Relaxed structures from a DFT study of PH3 adsorbed on bare α-Al2O3(1-102)

They can include metastable forms and reference structures, such as a clean host or a free molecule. Learned potentials proposed many of the starting structures, and made any amorphous part.

A slab (Al60H3O90P), relaxed in r2SCAN+rVV10 with the first 50 atoms held:
154
Lattice="10.7983 0 0 0.6738 11.2722 0 0 0 26" pbc="T T F"
O 1.942 0.214 5
O 6.597 0.615 5
O 8.556 2.468 5
O 2.412 2.869 5
O 4.371 4.723 5
O 9.026 5.123 5
O 10.985 6.977 5
O 4.841 7.378 5
O 6.8 9.231 5
O 0.657 9.632 5
Al 8.32 0.701 5.405
Al 1.066 1.7 5.405
Al 4.136 2.955 5.405
Al 7.68 3.955 5.405
Al 10.749 5.21 5.405
Al 3.495 6.209 5.405
Al 6.565 7.464 5.405
Al 10.109 8.464 5.405
Al 2.38 9.719 5.405
Al 5.924 10.718 5.405
O 10.227 0.906 5.92
O 4.373 1.151 5.92
O 6.042 3.16 5.92
O 10.987 3.405 5.92
O 1.858 5.415 5.92
O 6.802 5.66 5.92
O 8.472 7.669 5.92
O 2.618 7.914 5.92
O 4.287 9.924 5.92
O 9.231 10.169 5.92
Al 2.884 0.315 6.686
Al 6.163 1.457 6.686
Al 9.498 2.569 6.686
Al 1.978 3.712 6.686
Al 5.314 4.824 6.686
Al 8.592 5.966 6.686
Al 1.129 7.078 6.686
Al 4.408 8.221 6.686
Al 7.743 9.333 6.686
Al 11.021 10.475 6.686
O 7.975 1.323 7.135
O 1.775 1.754 7.135
O 3.791 3.577 7.135
O 8.389 4.008 7.135
O 10.404 5.831 7.135
O 4.204 6.263 7.135
O 6.22 8.086 7.135
O 10.818 8.517 7.135
O 2.035 10.34 7.135
O 6.633 10.772 7.135
O 5.488 1.724 8.411
O 10.093 2.151 8.414
O 1.302 3.979 8.412
O 5.91 4.407 8.41
O 7.917 6.235 8.411
O 1.724 6.66 8.412
O 3.731 8.489 8.412
O 8.339 8.916 8.412
O 10.344 10.744 8.413
O 4.153 11.17 8.413
Al 8.591 0.928 8.806
Al 1.105 2.052 8.804
Al 4.411 3.178 8.802
Al 7.718 4.305 8.804
Al 11.022 5.434 8.803
Al 3.534 6.561 8.803
Al 6.838 7.691 8.803
Al 10.148 8.816 8.804
Al 2.651 9.946 8.804
Al 5.964 11.075 8.806
O 7.097 0.098 9.504
O 1.232 0.345 9.498
O 2.912 2.35 9.498
O 7.846 2.599 9.502
O 9.526 4.603 9.498
O 3.663 4.854 9.496
O 5.341 6.86 9.496
O 10.278 7.108 9.498
O 1.155 9.113 9.497
O 6.093 9.364 9.497
Al 3.043 0.642 10.191
Al 6.354 1.766 10.209
Al 9.653 2.894 10.194
Al 2.17 4.021 10.191
Al 5.468 5.152 10.187
Al 8.781 6.276 10.189
Al 1.284 7.406 10.189
Al 4.597 8.533 10.188
Al 7.898 9.662 10.192
Al 11.206 10.789 10.192
O 4.851 0.544 10.584
O 9.451 0.971 10.589
O 0.666 2.799 10.584
O 5.272 3.225 10.576
O 7.278 5.055 10.578
O 1.091 5.477 10.583
O 3.093 7.309 10.581
O 7.704 7.733 10.581
O 9.708 9.561 10.583
O 3.517 9.987 10.582
O 2.362 0.939 11.857
O 6.952 1.382 11.892
O 8.984 3.197 11.862
O 2.791 3.623 11.863
O 4.789 5.451 11.855
O 9.401 5.877 11.858
O 0.616 7.702 11.861
O 5.213 8.134 11.857
O 7.229 9.958 11.862
O 1.029 10.386 11.859
Al 5.461 0.148 12.321
Al 8.753 1.243 12.321
Al 1.257 2.378 12.306
Al 4.612 3.475 12.301
Al 7.872 4.628 12.3
Al 0.414 5.744 12.306
Al 3.686 6.891 12.304
Al 7.027 8.002 12.303
Al 10.304 9.144 12.306
Al 2.841 10.25 12.306
O 6.383 3.813 13.046
O 10.575 1.544 13.071
O 4.699 1.779 13.064
O 0.537 4.042 13.074
O 2.205 6.049 13.076
O 7.151 6.301 13.066
O 8.819 8.305 13.072
O 2.962 8.549 13.074
O 4.632 10.559 13.073
O 9.576 10.806 13.076
Al 3.076 0.99 13.574
Al 9.697 3.248 13.585
Al 2.446 4.246 13.581
Al 5.516 5.507 13.562
Al 9.053 6.501 13.581
Al 1.322 7.758 13.588
Al 4.872 8.758 13.582
Al 7.94 10.004 13.586
Al 0.68 11.015 13.582
Al 6.603 2.015 13.723
O 6.39 0.206 14.011
O 8.366 2.078 14.004
O 2.21 2.481 14.004
O 4.173 4.329 14.011
O 8.815 4.734 13.998
O 10.776 6.587 13.995
O 4.636 6.986 13.992
O 6.594 8.833 13.995
O 11.248 9.245 13.995
O 2.405 11.097 13.994
P 5.738 2.688 15.996
H 4.385 2.44 16.291
H 5.817 4.019 16.449
H 6.322 2.059 17.118

A slab (Al60H3O90P), relaxed in r2SCAN+rVV10 with the first 50 atoms held:
154
Lattice="10.7983 0 0 0.6738 11.2722 0 0 0 26" pbc="T T F"
O 1.942 0.214 5
O 6.597 0.615 5
O 8.556 2.468 5
O 2.412 2.869 5
O 4.371 4.723 5
O 9.026 5.123 5
O 10.985 6.977 5
O 4.841 7.378 5
O 6.8 9.231 5
O 0.657 9.632 5
Al 8.32 0.701 5.405
Al 1.066 1.7 5.405
Al 4.136 2.955 5.405
Al 7.68 3.955 5.405
Al 10.749 5.21 5.405
Al 3.495 6.209 5.405
Al 6.565 7.464 5.405
Al 10.109 8.464 5.405
Al 2.38 9.719 5.405
Al 5.924 10.718 5.405
O 10.227 0.906 5.92
O 4.373 1.151 5.92
O 6.042 3.16 5.92
O 10.987 3.405 5.92
O 1.858 5.415 5.92
O 6.802 5.66 5.92
O 8.472 7.669 5.92
O 2.618 7.914 5.92
O 4.287 9.924 5.92
O 9.231 10.169 5.92
Al 2.884 0.315 6.686
Al 6.163 1.457 6.686
Al 9.498 2.569 6.686
Al 1.978 3.712 6.686
Al 5.314 4.824 6.686
Al 8.592 5.966 6.686
Al 1.129 7.078 6.686
Al 4.408 8.221 6.686
Al 7.743 9.333 6.686
Al 11.021 10.475 6.686
O 7.975 1.323 7.135
O 1.775 1.754 7.135
O 3.791 3.577 7.135
O 8.389 4.008 7.135
O 10.404 5.831 7.135
O 4.204 6.263 7.135
O 6.22 8.086 7.135
O 10.818 8.517 7.135
O 2.035 10.34 7.135
O 6.633 10.772 7.135
O 5.486 1.725 8.412
O 10.095 2.151 8.412
O 1.302 3.979 8.412
O 5.91 4.406 8.412
O 7.915 6.234 8.412
O 1.725 6.66 8.412
O 3.731 8.489 8.412
O 8.338 8.915 8.412
O 10.345 10.743 8.412
O 4.153 11.169 8.412
Al 8.593 0.927 8.804
Al 1.106 2.051 8.805
Al 4.408 3.181 8.804
Al 7.719 4.306 8.804
Al 11.022 5.436 8.804
Al 3.534 6.561 8.804
Al 6.837 7.69 8.804
Al 10.148 8.816 8.804
Al 2.654 9.947 8.805
Al 5.961 11.07 8.804
O 7.096 0.096 9.497
O 1.235 0.346 9.501
O 2.912 2.349 9.5
O 7.848 2.599 9.497
O 9.525 4.604 9.498
O 3.663 4.854 9.498
O 5.34 6.859 9.498
O 10.277 7.109 9.497
O 1.156 9.114 9.497
O 6.092 9.363 9.498
Al 3.039 0.644 10.2
Al 6.352 1.767 10.189
Al 9.656 2.897 10.191
Al 2.166 4.022 10.192
Al 5.469 5.151 10.191
Al 8.78 6.277 10.19
Al 1.285 7.407 10.19
Al 4.595 8.532 10.191
Al 7.897 9.661 10.191
Al 11.21 10.785 10.192
O 4.85 0.543 10.582
O 9.458 0.97 10.582
O 0.667 2.796 10.585
O 5.274 3.224 10.581
O 7.278 5.053 10.583
O 1.088 5.479 10.582
O 3.094 7.307 10.583
O 7.702 7.734 10.582
O 9.707 9.561 10.583
O 3.518 9.989 10.585
O 2.38 0.937 11.877
O 6.971 1.372 11.858
O 8.983 3.196 11.859
O 2.785 3.627 11.86
O 4.797 5.448 11.861
O 9.396 5.883 11.86
O 0.614 7.704 11.859
O 5.213 8.133 11.86
O 7.226 9.959 11.86
O 1.029 10.39 11.861
Al 5.438 0.127 12.307
Al 8.782 1.237 12.307
Al 1.267 2.372 12.312
Al 4.594 3.487 12.306
Al 7.874 4.636 12.308
Al 0.41 5.747 12.307
Al 3.688 6.888 12.307
Al 7.025 7.999 12.308
Al 10.302 9.142 12.307
Al 2.845 10.266 12.315
O 10.569 1.543 13.073
O 4.721 1.789 13.067
O 6.385 3.8 13.074
O 0.53 4.046 13.07
O 2.201 6.053 13.073
O 7.145 6.298 13.075
O 8.813 8.307 13.073
O 2.961 8.554 13.076
O 4.631 10.555 13.077
O 9.574 10.807 13.073
Al 3.088 0.994 13.647
Al 6.624 1.996 13.581
Al 9.694 3.25 13.585
Al 2.434 4.251 13.584
Al 5.507 5.501 13.588
Al 9.052 6.503 13.589
Al 1.324 7.759 13.588
Al 4.866 8.753 13.586
Al 7.938 10.012 13.586
Al 0.679 11.01 13.587
O 6.391 0.228 13.994
O 8.346 2.082 13.993
O 2.192 2.489 13.993
O 4.159 4.33 13.999
O 8.817 4.736 13.994
O 10.775 6.59 13.994
O 4.631 6.987 13.995
O 6.589 8.845 13.997
O 11.242 9.243 13.994
O 2.397 11.095 14.003
H 4.359 0.153 15.491
H 4.34 2.189 15.907
H 2.692 1.051 16.387
P 4.09 0.983 16.618
